First-principles data

A C atom (bonded to 2 H and 2 C) of intact adsorbed butanal on bare Mo(110) (coverage 0.89 per nm²) was studied in r2SCAN ΔSCF on r2SCAN+rVV10 geometries (remark: not checked against measurements), where its core-level C 1s binding-energy shift (relative to C bonded to 2 H and 2 C in gaseous butanal, 1.52 and 1.52 Å from its heavy neighbours, after adding the adsorbate-free surface's work function) equals -1.19 eV, its initial-state part of the C 1s shift (relative to C bonded to 2 H and 2 C in gaseous butanal, 1.52 and 1.52 Å from its heavy neighbours, after adding the adsorbate-free surface's work function) equals 0.95 eV and its final-state (screening) part of the C 1s shift (relative to C bonded to 2 H and 2 C in gaseous butanal, 1.52 and 1.52 Å from its heavy neighbours, after adding the adsorbate-free surface's work function) equals -2.14 eV. Within r²SCAN, an In atom (bonded to 6 O; 3.25 Å from the defect) at an O vacancy holding two H (charge +2; as one H on metal and a hydroxyl; the missing O was bonded to 2 In and 2 Ga; nearest metals Ga at 2.0 Å, In at 2.2 Å, Ga at 2.2 Å, In at 2.7 Å and Ga at 3.4 Å) in amorphous oxide of In and Ga in the atomic ratio 3:1 (remark: such values missed their lab check, which had only other elements; a learned potential made the glass) is found to have a QCC C_Q for In-115 of 115 MHz and an EFG tensor asymmetry of 0.33. The reaction Hf(NMe2)4 → C8H23HfN4* + H* (by C-H scission; Hf(NMe2)4 = tetrakis(dimethylamido)hafnium) at a full inhibitor layer of aniline (bound by aniline → C6H6N* + ½ H2; 1.9 per nm²), less one molecule per cell, on Ru(0001) (clean surface) (1.57 nm² supercell, gas pressure 10 Pa) was studied in transition-state theory on optB88-vdW//r2SCAN+rVV10 (remark: not checked against measurements; with estimated vibrations), where its log10 of the net turnover frequency in s⁻¹ at 150 °C, neglecting competing reactions equals 4.1, its log10 of the net turnover frequency in s⁻¹ at 250 °C, neglecting competing reactions equals 4.1 and its log10 of the net turnover frequency in s⁻¹ at 350 °C, neglecting competing reactions equals 4.0. An O atom (bonded to 3 In and 1 Ga; 2.47 Å from the defect) at interstitial H (charge +1; as a hydroxyl; nearest metals Ga at 2.3 Å, Zn at 2.4 Å, Zn at 2.6 Å, In at 2.8 Å and In at 2.8 Å) in non-crystalline InGaZnO₄ was studied in LAK on r2SCAN geometries (remark: such values missed their lab check; a learned potential made the glass; includes a lasting rearrangement of the glass), where its ¹⁷O QCC (C_Q) equals 2.07 MHz. Within optB88-vdW//r2SCAN+rVV10, the reaction HfCp(NMe2)3 → Hf(C5H5)(NMe2)2* + NMe2* (HfCp(NMe2)3 = (cyclopentadienyl)tris(dimethylamido)hafnium) at a full inhibitor layer of iodoethane (bound by EtI → C2H5* + I*; 2.7 per nm²) on Cu(111) (clean surface) (surface cell area 1.48 nm²) (remark: not checked against measurements; a structure isn't fully relaxed; from a constrained structure, not a true saddle; the inhibitors move aside, over an unknown barrier) is found to have an apparent activation energy relative to the separated reactants of 1.07 eV, a transition-state energy relative to the adsorbed state of 2.02 eV and a shift of the transition-state energy by the inhibitor, inhibited less uninhibited surface, each at its best site of 1.46 eV. Oxygen trapped by the aluminum vacancy in Ru₂Al₃ (I4/mmm) (the lowest of the inequivalent Al sites, O next to 4 Al and 1 Ru, one Ru atom moved from its own site to a site of Al, including the vacancy's formation, O taken from O2 gas, removed Al referred to the pure element) was studied in r²SCAN (remark: not checked against measurements), where its solution energy without ZPE correction equals 0.91 eV and its zero-point-corrected energy of solution ΔE_sol equals 0.94 eV. Within G0W0 from r2SCAN + r2SCAN+rVV10 relaxation energies, a C interstitial defect (Cᵢ) in ordered GeSe₀.₇₅S₀.₂₅ (P1̄) (ordered alloy) (remark: a lower state may be missing; a charge may not be stable; not converged with the cell's size; not checked against measurements) is found to have a (+/2+) defect level above the top of the valence band of 0.34 eV, a (0/+) defect level above the top of the valence band of 0.37 eV, a (-/0) defect level above the top of the valence band of 0.57 eV and a (2-/-) defect level above the top of the valence band of 0.60 eV. A C atom (in C4H10AlO; bonded to 3 H and C; one of 2 alike) of reacted AlMe2(OiPr) (split into C4H10AlO (on Co and Si) and CH3 (on Si)) on clean CoSi₂(111) with the surface stacking sequence Si/Co/Si (adsorption density 0.91 nm⁻²) was studied in RPBE ΔSCF on r2SCAN+rVV10 geometries (remark: not checked against measurements; other products may be lower; the hole is probably overscreened in this small cell), where its core-level C 1s binding-energy shift (relative to C bonded to 3 H and C in gaseous AlMe2(OiPr), after adding the adsorbate-free surface's work function) equals 0.05 eV. A Ga atom (bonded to 5 O; 2.35 Å from the defect) at interstitial H (charge -1; as a hydroxyl; nearest metals Ga at 2.3 Å, Ga at 2.4 Å, Ga at 2.5 Å, In at 2.5 Å and In at 2.8 Å) in amorphous 2:3:1 indium-gallium-zinc oxide was studied in LAK on r2SCAN geometries (remark: such values missed their lab check; a learned potential made the glass; it may ionize in a larger cell; metals trap two of the electrons, and in HSE06 such forms are almost never as stable as charge +1; the sign means little, as η is near 1), where its gallium-71 quadrupolar coupling C_Q equals 9.1 MHz. Hf replacing Al (Hf_Al) in AlN was studied in DD-RSH-CAM (remark: a lower state may be missing; a further charge may be stable; this method missed its lab check), where its most positive stable charge equals 1 e. the gas-phase dissociative electron attachment e⁻ + AlMe2(CF3) → AlMe(CF3) + CH3⁻ was studied in B2GP-PLYP-D3(BJ)//ωB97X-D3(BJ) (remark: not checked against measurements), where its thermochemical reaction threshold ΔE(0 K) equals 3.54 eV. Within transition-state theory on ωB97M-V//r2SCAN+rVV10, the ligand transfer F* + AlCl(CH3)2 → CH3* + AlFCl(CH3), which hands CH3 to a top Hf atom (originally bonded to 5 F and 3 O) on fluorinated monoclinic HfO2(-111), with 18.3 F per nm² (1.31 nm² cell) (remark: r2SCAN+rVV10 missed its lab check on barriers; a higher saddle may lie on the way; other bonds change too; the barrier may be largely the molecule's release from another site; the products lie above the transition state; the starting site has a lower form; the surface is metastable, as it has a lower form) is found to have a log10(rate/s⁻¹) per free site, from the gas at 1 Torr and 350 °C of 2.0, a log10 of the kinetic constant in s⁻¹ for the adsorbed molecule passing over the barrier at 150 °C of -0.4, a log10 of the kinetic constant in s⁻¹ for the adsorbed molecule passing over the barrier at 250 °C of 2.0 and a log10 of the kinetic constant in s⁻¹ for the adsorbed molecule passing over the barrier at 350 °C of 3.6. Within scalar-relativistic r2SCAN, an isolated pair of neutral Na and Sn atoms (lowest electronic state found, positive if the Sn end is positive) is found to have a dipole moment μ at an interatomic distance of 0.25 Å of -2.13 D, a dipole moment μ at an interatomic distance of 0.3 Å of 1.27 D, a dipole moment μ at an interatomic distance of 0.35 Å of -0.27 D, a dipole moment μ at an interatomic distance of 0.4 Å of 0.02 D, a dipole moment μ at an interatomic distance of 0.45 Å of 0.52 D and a dipole moment μ at an interatomic distance of 0.5 Å of 1.26 D. Within r2SCAN+rVV10, the reaction N-H* + Si(nPr)Cl3 → N-Si(nPr)Cl2* + HCl (Si(nPr)Cl3 = trichloro(propyl)silane) on NH₂/NH-terminated amorphous Si₃N₄ (4.3 NH₂/nm², 4.3 NH/nm²) (surface cell area 1.16 nm²) (remark: not checked against measurements; its edge-sharing tetrahedra may be unusually reactive; one patch of a glass that a learned potential made; the slab has a lower form) is found to have a reaction energy with the products still adsorbed, referenced to the separated reactants of -0.34 eV, an E(separated products) − E(separated reactants) of -0.04 eV and a product desorption energy of 0.30 eV. A B interstitial defect (Bᵢ) in Si was studied in r2SCAN with HSE06 band edges (remark: a lower state may be missing; such peaks were too low in GaN), where its photoluminescence peak energy for radiative recombination of a valence-band hole with the defect in charge state -1 equals 0.74 eV. A carbon divacancy (V_C–V_C) in 3C-SiC (F4̄3m) (global-minimum configuration found for each charge state) was studied in DD-r2SCAN (remark: not checked against measurements), where its V_rel (q = +2, E_F = VBM) equals -2.2 Å3, its relaxation volume ΔV_rel of the +2 charge state, Fermi energy at the conduction band edge equals -2.8 Å3, its biaxial strain coefficient of the defect formation energy ((001) plane, tensile positive), lowest value over all orientations, charge state +2, Fermi energy at the valence-band edge equals 11 meV/%, its largest (most positive) strain derivative of the formation energy among defect orientations, (001) biaxial tension, charge state +2, Fermi level at the valence band maximum equals 106 meV/%, its lowest slope of formation energy vs. tensile strain among defect orientations, uniaxial stress along [110], charge +2, Fermi level at the valence band maximum equals -122 meV/% and its maximum strain derivative of the defect formation energy over orientations, uniaxial tension along [110], charge state +2, Fermi level at the VBM equals 134 meV/%. Within LAK on r2SCAN geometries, Si3Ge (P-4m2) with Sn on 12.5% of the Ge sites (1.5×10²¹ cm⁻³) (ordered alloy, periodic array of neutral dopants, at the undoped r2SCAN lattice, no spin-orbit coupling) (remark: not checked against measurements) is found to have a conduction band velocity renormalization v/v_undoped at the nominal Fermi level for one electron per dopant (corrected for Brillouin-zone folding) of 1, an unfolded CB spectral weight at E_F assuming 1 e⁻ per dopant of 98 %, a projection of the conduction band onto Sn atoms at the Fermi energy for one electron per dopant atom of 4.8 % and a contribution of the replaced host atom to the conduction band before doping, at the Fermi level for one electron per dopant of 4.4 %. Within transition-state theory on rev-vdW-DF2//r2SCAN+rVV10, the reaction As (adatom) + Si (top layer) → As (top layer) + Si (adatom) (an adatom's exchange into the top layer) on clean Si₀.₅Ge₀.₅(001)-(2×1) surface, pseudomorphically strained to Si (−2.0% strain) (2.36 nm² supercell) (remark: not checked against measurements; one random arrangement of the alloy) is found to have a decadic logarithm of the kinetic constant for passing over the barrier, k in s⁻¹, at 400 °C of 6.8, a decadic logarithm of the kinetic constant for passing over the barrier, k in s⁻¹, at 600 °C of 8.3, a decadic logarithm of the kinetic constant for passing over the barrier, k in s⁻¹, at 800 °C of 9.2 and a decadic logarithm of the kinetic constant for passing over the barrier, k in s⁻¹, at 1000 °C of 9.8. a vacuum-separated Hf₀.₅Zr₀.₅O₂ (112) slab containing 4 cation planes and constructed from the tetragonal structure (space group P42/nmc) (orientation given in the axes of a 3.6 × 3.6 × 5.2 Å cell, Hf planes alternating with Zr planes, both faces clean) was studied in r2SCAN+rVV10 (remark: not checked against measurements; the film left that phase as it relaxed, and what it became depends on the search), where its mean surface M–(μ_3-O) bond distance equals 2.14 Å and its avg. Bader charge of surface O (CN = 3) equals -1.31 e. Within transition-state theory on RPBE//r2SCAN+rVV10, the etch step (*O)2SiF(OH) + HF(g) + HF(g) → (*O)2SiF2 + HF(g) + H2O(g) (HF replacing OH, with a second HF as the proton's relay) on amorphous SiO₂ with a surface OH concentration of 4.1 × 10¹⁴ cm⁻² (one Si at the site coordinated before the step to F at 1.59 Å and O at 1.59, 1.61 and 1.63 Å, 1.45 nm² simulation cell) (remark: r2SCAN+rVV10 missed its lab check on barriers; one patch of a glass that a learned potential made; one site of one small amorphous model; the products lie above the transition state; the reference surface relaxed to a lower form; the surface is metastable, as it has a lower form) is found to have a log10 of the kinetic constant in s⁻¹ for the adsorbed molecule passing over the barrier at 25 °C of -0.1 and a log10 of the kinetic constant in s⁻¹ for the adsorbed molecule passing over the barrier at 250 °C of 4.9. CH3C(CH2)N adsorbed on Si-terminated hexagonal MoSi2(10-11) was studied in optB88-vdW//rev-vdW-DF2 (remark: the same calculation in rev-vdW-DF2 missed its lab check), where its energy of formation from CH₄(g), NH₃(g) and H₂(g) equals 1.92 eV. Within PBE0-D3(BJ)//ωB97X-D3(BJ), the gas-phase dissociation TiF2(NMe2) → TiF2 + NMe2 (remark: not checked against measurements) is found to have a ΔE_diss(0 K) of 3.58 eV. Within HSE06 on r2SCAN geometries, an In atom (bonded to 6 O; 3.28 Å from the defect) at interstitial H (charge +1; as a hydroxyl; nearest metals In at 2.4 Å, In at 2.7 Å, In at 2.8 Å, In at 2.9 Å and In at 3.3 Å) in amorphous oxide of In and Zn in the atomic ratio 2:1 (remark: such values missed their lab check, which had only other elements; a learned potential made the glass; the sign means little, as η is near 1) is found to have a QCC C_Q for In-115 of -180 MHz. Al₀.₇₅Sc₀.₂₅N (wurtzite), Ga content 8.33% of cation sites (cell relaxed to zero stress, single Al₃₂Sc₁₂Ga₄N₄₈ SQS, lowest-energy polarization inversion path found with no imposed uniformity, 48 f.u.) was studied in r²SCAN (remark: not checked against measurements), where its ferroelectric switching energy barrier equals 72.9 meV per formula unit. An O atom (bonded to 4 Zn; 3.19 Å from the defect) at interstitial H (charge +1; as a hydroxyl; nearest metals Zn at 2.5 Å, Zn at 2.5 Å, Zn at 2.6 Å, Zn at 2.7 Å and Zn at 2.8 Å) in amorphous oxide of In and Zn in the atomic ratio 1:5 was studied in LAK on r2SCAN geometries (remark: such values missed their lab check; a learned potential made the glass; includes a lasting rearrangement of the glass), where its ¹⁷O QCC (C_Q) equals 3.17 MHz. monoclinic Hf₀.₅Zr₀.₅O₂, space group P21/c, with Ce substituted on 12.5% of the cation sublattice (+2% biaxial strain relative to the polar phase's (001) plane, lowest-energy orientation for this phase, one Hf₁₄Zr₁₄Ce₄O₆₄ SQS cell) was studied in r2SCAN+rVV10 (remark: not checked against measurements), where its one third of the trace of the static dielectric tensor at fixed strain equals 20.5, its strain-clamped static permittivity along the film normal, with both the long axis and the twofold axis in the plane of the film equals 23.0, its mean high-frequency relative permittivity equals 4.95, its smallest eigenvalue of the static ε_r tensor at zero strain change equals 17.8, its intermediate principal value of the clamped static dielectric tensor equals 20.5 and its greatest principal value of the static relative permittivity tensor at zero strain change equals 23.0. Within GGA-PBEsol, m-ZrO₂ (space group P21/c) with substitutional Sc at 3.12% of cation sites and F at 1.56% of anion sites (zero stress, one Zr₃₁ScO₆₃F special quasirandom structure (SQS)) is found to have a one third of the trace of the static dielectric tensor at fixed strain of 20.3, a smallest eigenvalue of the static ε_r tensor at zero strain change of 16.8, an intermediate principal value of the clamped static dielectric tensor of 21.2 and a greatest principal value of the static relative permittivity tensor at zero strain change of 23.0. Within PBEsol (partly with r2SCAN force constants) + T-matrix and Boltzmann transport, Ta replacing Zn (Ta_Zn) in ZnO (q = +3, defect density 1×10²⁰ cm⁻³, without phonon-carrier scattering, orientational average) (remark: the same calculation in r2SCAN missed its lab check on dopants that give free carriers; the defect's scattering is probably a little low) is found to have a lattice thermal conductivity κ_L at 300 K including only the force-constant perturbation of the defect of 22.2 W/(m K). Within PBE0-D3(BJ)/SMD//B3LYP-D4 with no outer waters, the aqueous conversion of [TaO(C2HO4)(C2O4)(H2O)2] (pentagonal bipyramidal, singlet, ligand bound by 4 carboxyl O, protonated at carboxyl O) to [Ta(C2O4)2(OH)(H2O)2] (pentagonal bipyramidal, singlet, ligand bound by 4 carboxyl O) (balanced by liquid water; ligand, in any protonation state: oxalate) (remark: not checked against measurements) is found to have a standard Gibbs energy change at 25 °C of -7.4 kJ/mol. Within B2GP-PLYP-D3(BJ)//ωB97X-D3(BJ), dissociative electron attachment to gas-phase V(OH)₃ producing V(OH)₂⁻ and OH (remark: not checked against measurements; a ground state's spin is unsure) is found to have a thermochemical reaction threshold ΔE(0 K) of 3.78 eV. the gas-phase reaction BiEt3 + NH3 → BiEt2(NH2) + C2H6 was studied in CCSD(T)//PBE0-D3(BJ) (remark: not checked against measurements), where its 298 K reaction enthalpy equals -6.4 kJ/mol. Within TASK on r2SCAN+rVV10 geometries, a polar Pca2_1 Hf₀.₅Zr₀.₅O₂(111) slab between the (0001) faces of two ruthenium electrodes shorted together (abrupt monodomain MFM stack, ordered alloy of 6 cation layers, hcp Ru strained to the ferroelectric, 1/2 additional H per terminal cation at the top electrode, P taken relative to cubic fluorite and pointing away from that electrode) (remark: the same calculation in HSE06 missed its lab check) is found to have a conduction-band offset from the electrode Fermi level (P away from the interface) of 2.30 eV, an electron injection barrier at the electrode to which the polarization points of 2.41 eV, a p-type Schottky barrier with polarisation pointing away from the interface of 3.00 eV and a Schottky barrier for holes Φ_Bp (P toward the contact) of 2.90 eV.